Crystal  System  Theory  Remark  Gas-phase electronic part of the Gibbs energy barrier at 25 °C [kJ/mol]  Continuum solvation part of the Gibbs energy barrier at 25 °C [kJ/mol]  Zero-point part of the Gibbs energy barrier at 25 °C [kJ/mol]  Thermal enthalpy part of the Gibbs energy barrier at 25 °C [kJ/mol]  Entropic (-TΔS) part of the Gibbs energy barrier at 25 °C [kJ/mol]
aqueous Si(OH)3-OSiF3 + HF reaction (Si–O cleavage, SiO2 cluster model)  3 extra explicit H2O, [etchant] = 1 M, associative pathway  ωB97M-V/SMD//B3LYP-D4  this method missed its lab check  -9.6  -10.8  6.7  -1.9  56.4
the aqueous cleavage of the B-O bond of B(OH)2-OSi(OH)3 (a cluster model of borosilicate glass) by H3PO4  3 further explicit waters, etchant at 1 mol/L, associative path  ωB97M-V/SMD//B3LYP-D4  this method missed its lab check  -106.2  94.1  0.6  -5.3  68.3
wet-etch step in which aqueous F⁻ breaks the Si-Sn bond of the SiGeSn cluster model Si(OH)3-SnH3  3 extra explicit H2O, [etchant] = 1 M, associative pathway  ωB97M-V/SMD//B3LYP-D4  this method missed its lab check  74.6  -23.6  -13.7  0.5  -0.5
the aqueous cleavage of the Ge-O bond of Ge(OH)F2-OGe(OH)3 (a cluster model of GeO2) by water  3 further explicit waters, in pure water, associative path  ωB97M-V/SMD//B3LYP-D4  this method missed its lab check  41.1  -16.8  -2.8  -0.1  0.7
Si–Si bond cleavage in the SiGeSn cluster model Si(SiH3)(SnH3)(OH)-SiH3 by OH⁻ in aqueous solution  3 extra explicit H2O, [etchant] = 1 M, associative pathway  ωB97M-V/SMD//B3LYP-D4  this method missed its lab check  69.3  -19.2  -10.1  -4.3  13.5
Ge(SiH3)(OH)2–SiH3 + H2O (aqueous Ge–Si cleavage, SiGe cluster model)  in neat water with 3 additional explicit waters, associative route  ωB97M-V/SMD//B3LYP-D4  this method missed its lab check; ωB97M-V's barriers for Ge and SiGe are far above those from measured etch rates  146.8  -37.1  3.1  -3.4  50.1
Ge(OH)3-OSiH3 + HF + H3O⁺ reaction (aqueous, Ge-O cleavage, SiGe oxide cluster model)  1 M pre-complexed etchant, +3 explicit H2O, associative route  ωB97M-V/SMD//B3LYP-D4  this method missed its lab check  -101.5  62.3  15.5  -4.0  66.2
aqueous cleavage of the B-N bond of B(OH)2-NHBH2 (a cluster model of boron nitride) by water  in neat water with 3 additional explicit waters, associative route  ωB97M-V/SMD//B3LYP-D4  this method missed its lab check; a lower path may exist  121.3  -55.8  -4.1  -2.6  47.4
the aqueous cleavage of the Si-O bond of Si(CH3)(OH)2-OSiH3 (a cluster model of a low-k organosilicate) by two HF  3 further explicit waters, etchant at 1 mol/L, its parts already together, associative path  ωB97M-V/SMD//B3LYP-D4  this method missed its lab check  52.5  -49.8  12.5  -0.3  53.2
Si-Ge bond oxidation in an aqueous medium with H2O2 as the oxidizing agent (SiGe represented by a Si(GeH3)3-GeH3 cluster)  3 more waters included explicitly, 1 mol dm⁻³ etchant, oxidation proceeds stepwise  ωB97M-V/SMD//B3LYP-D4  this method missed its lab check; ωB97M-V's barriers for Ge and SiGe are far above those from measured etch rates  59.5  24.9  -4.3  0.4  54.7
In(OH)2(H2O)–AsH2 + H2O (aqueous In–As cleavage, InAs cluster model)  hydrolysis pathway, in pure water, 3 extra water molecules treated explicitly  ωB97M-V/SMD//B3LYP-D4  this method missed its lab check; the metal has fewer neighbors than in many solids, so may react far more easily than its film; the metal may hold too few waters; ωB97M-V's barriers on metals are below measured ones  173.2  -50.7  -22.5  1.2  -2.4
Ga–As bond-breaking reaction of the GaAs model cluster Ga(OH)2(H2O)-AsH2 with AcOH in water  3 added explicit waters, c(etchant) = 1 mol/L, via initial addition of the new group to the metal  ωB97M-V/SMD//B3LYP-D4  this method missed its lab check; a lower path may exist; the metal has fewer neighbors than in many solids, so may react far more easily than its film; the metal may hold too few waters; ωB97M-V's barriers on metals are below measured ones  201.2  -103.1  -9.2  -2.6  8.1
HF-mediated Si–N bond breaking with H3O⁺ participation in the Si(OH)2F-NHSiH3 cluster model of SiN_x in aqueous media  1 M pre-complexed etchant, +3 explicit H2O, associative route  ωB97M-V/SMD//B3LYP-D4  this method missed its lab check; ωB97M-V's Si-N barriers are far below those from measured etch rates  -49.1  18.1  13.7  -0.3  55.3
the aqueous cleavage of the Ge-Si bond of GeH(SiH3)F-SiH3 (a cluster model of SiGe) by OH⁻  3 further explicit waters, etchant at 1 mol/L, associative path  ωB97M-V/SMD//B3LYP-D4  this method missed its lab check; rough, as its top isn't a saddle; a lower path may exist; ωB97M-V's barriers for Ge and SiGe are far above those from measured etch rates  217.6  -58.2  -6.5  -2.0  2.6
aqueous cleavage of the Si-O bond of Si(OSi(OH)3)F2-OSi(OH)3 (a cluster model of SiO2) by H3PO4  3 extra explicit H2O, [etchant] = 1 M, associative pathway  ωB97M-V/SMD//B3LYP-D4  this method missed its lab check  -108.2  96.7  -2.6  -4.6  69.9
aqueous Si(OH)3-OSiH3 + NH3 reaction (Si–O cleavage, SiO2 cluster model)  3 extra explicit H2O, [etchant] = 1 M, associative pathway  ωB97M-V/SMD//B3LYP-D4  this method missed its lab check  41.6  -5.0  16.3  -7.9  69.7
hydrolysis of Si(GeH3)(OH)2–GeH3 (a cluster mimicking SiGe) at the Si–Ge bond promoted by NH3(aq)  3 extra explicit H2O, [etchant] = 1 M, associative pathway  ωB97M-V/SMD//B3LYP-D4  this method missed its lab check; ωB97M-V's barriers for Ge and SiGe are far above those from measured etch rates  -60.4  51.2  11.1  -0.1  55.3
rupture of the Ti–N linkage of Ti(OH)3-NHTi(OH)3, a molecular model of the oxidised titanium nitride surface, by the Cl⁻ anion in aqueous medium  3 added explicit waters, c(etchant) = 1 mol/L, via initial addition of the new group to the metal  ωB97M-V/SMD//B3LYP-D4  this method missed its lab check; a lower path may exist; the metal has fewer neighbors than in many solids, so may react far more easily than its film; the metal may hold too few waters; ωB97M-V's barriers on metals are below measured ones; forms with a further bridge, which can be much lower, were left out  153.7  -1.9  -31.4  4.7  -9.1
the aqueous cleavage of the Si-O bond of SiH(OH)2-OSiH3 (a cluster model of hydrogen silsesquioxane) by water (helped by H3PO4)  3 further explicit waters, etchant at 1 mol/L, associative path  ωB97M-V/SMD//B3LYP-D4  this method missed its lab check  -14.7  26.9  10.4  -5.1  65.7
aqueous cleavage of the Si-C bond of Si(OH)3-CH2SiH3 (a cluster model of SiC or SiCO) by HF with H3O⁺  3 further explicit waters, etchant at 1 mol/L, its parts already together, dissociative path  ωB97M-V/SMD//B3LYP-D4  this method missed its lab check  19.1  67.5  7.1  -0.9  57.0
oxidation of GeH(GeH3)(SiH3)–SiH3 (SiGe model cluster) at the Ge–Si bond by CH3COOOH(aq)  one-step oxidation, [etchant] = 1 M, 3 extra explicit H2O  ωB97M-V/SMD//B3LYP-D4  this method missed its lab check; ωB97M-V's barriers for Ge and SiGe are far above those from measured etch rates  93.7  -40.0  1.2  0.1  55.3
aqueous Y(OH)F(H2O)-OY(OH)2(H2O) + HCl reaction (Y–O cleavage, Y2O3 cluster model)  pathway with the new ligand coordinating to the metal first, 3 additional explicit waters, preformed etchant complex at 1 mol/L  ωB97M-V/SMD//B3LYP-D4  this method missed its lab check; the metal has fewer neighbors than in many solids, so may react far more easily than its film; the metal may hold too few waters; ωB97M-V's barriers on metals are below measured ones; forms with a further bridge, which can be much lower, were left out  29.8  11.5  4.0  -6.1  11.4
Si-Si bond cleavage in Si(SiH3)2(OH)-SiH3 (a cluster model of silicon) by HF in aqueous solution  6 extra explicit H2O, [etchant] = 1 M, associative pathway  ωB97M-V/SMD//B3LYP-D4  this method missed its lab check  27.8  -4.5  12.5  -2.6  60.1
attack of HF2⁻, accompanied by NH4⁺, that cleaves the Ti–O bond of Ti(OH)3-OTi(OH)3 (a molecular model of TiO2) in water  pathway with the new ligand coordinating to the metal first, 3 additional explicit waters, preformed etchant complex at 1 mol/L  ωB97M-V/SMD//B3LYP-D4  this method missed its lab check; the metal has fewer neighbors than in many solids, so may react far more easily than its film; the metal may hold too few waters; ωB97M-V's barriers on metals are below measured ones; forms with a further bridge, which can be much lower, were left out  21.5  37.6  -6.8  -1.2  2.1
hydrolysis of In(OH)2(H2O)–AsH2 (a cluster mimicking InAs) at the In–As bond promoted by NH3(aq)  3 added explicit waters, c(etchant) = 1 mol/L, via initial addition of the new group to the metal  ωB97M-V/SMD//B3LYP-D4  this method missed its lab check; the metal has fewer neighbors than in many solids, so may react far more easily than its film; the metal may hold too few waters; ωB97M-V's barriers on metals are below measured ones  152.0  -19.6  -21.4  -0.1  0.0
aqueous oxidation of the Ge-Si bond of GeH-Si at a corner of a ten-atom cage cut from silicon and capped with H, as on a (111) face, with Si elsewhere (a cluster model of SiGe) by HO2⁻  3 more waters included explicitly, 1 mol dm⁻³ etchant, oxidation proceeds stepwise  ωB97M-V/SMD//B3LYP-D4  this method missed its lab check; ωB97M-V's barriers for Ge and SiGe are far above those from measured etch rates  -125.7  112.6  3.8  2.0  50.7
aqueous Ga(OH)2(H2O)-OGa(OH)2(H2O) + HBr reaction (Ga–O cleavage, Ga2O3 cluster model)  pathway with the new ligand coordinating to the metal first, 3 additional explicit waters, preformed etchant complex at 1 mol/L  ωB97M-V/SMD//B3LYP-D4  this method missed its lab check; the metal has fewer neighbors than in many solids, so may react far more easily than its film; the metal may hold too few waters; ωB97M-V's barriers on metals are below measured ones; forms with a further bridge, which can be much lower, were left out  79.0  -48.3  0.2  -2.8  6.1
aqueous cleavage of the Hf-N bond of Hf(NH2)3-NHHf(NH2)3 (a cluster model of a nitrogen-rich nitride of Hf) by HF2⁻  3 added explicit waters, c(etchant) = 1 mol/L, via initial addition of the new group to the metal  ωB97M-V/SMD//B3LYP-D4  this method missed its lab check; the metal has fewer neighbors than in many solids, so may react far more easily than its film; the metal may hold too few waters; ωB97M-V's barriers on metals are below measured ones; forms with a further bridge, which can be much lower, were left out  67.6  -21.4  -2.2  -1.7  3.2
HF2⁻ attack on a ZrF3-OZr(OH)3 cluster representing ZrO2 with Zr–O bond rupture in aqueous medium  3 added explicit waters, c(etchant) = 1 mol/L, via initial addition of the new group to the metal  ωB97M-V/SMD//B3LYP-D4  this method missed its lab check; the metal has fewer neighbors than in many solids, so may react far more easily than its film; the metal may hold too few waters; ωB97M-V's barriers on metals are below measured ones; forms with a further bridge, which can be much lower, were left out  30.6  20.2  -3.1  -2.0  4.2
Ge-O bond rupture in the SiGe-oxide model cluster Ge(OH)3-OSi(OH)3 by the F⁻ anion in aqueous media  3 extra explicit H2O, [etchant] = 1 M, associative pathway  ωB97M-V/SMD//B3LYP-D4  this method missed its lab check  51.3  12.7  -3.2  -3.3  6.8
aqueous-phase Si–Cl bond breaking by F⁻ attack on a Si(SiH3)3–Cl cluster representing silicon after halogen etching  6 extra explicit H2O, [etchant] = 1 M, associative pathway  ωB97M-V/SMD//B3LYP-D4  this method missed its lab check; rough, as its top isn't a saddle  130.6  -70.9  -4.9  1.4  -4.2
aqueous cleavage of the Si-O bond of Si(OH)3-OAl(OH)3⁻ (a cluster model of a silicate of Al) by water (helped by H3PO4)  3 extra explicit H2O, [etchant] = 1 M, associative pathway  ωB97M-V/SMD//B3LYP-D4  this method missed its lab check; the metal has fewer neighbors than in many solids, so may react far more easily than its film; the metal may hold too few waters; forms with a further bridge, which can be much lower, were left out  110.0  -35.6  -2.0  -0.7  0.8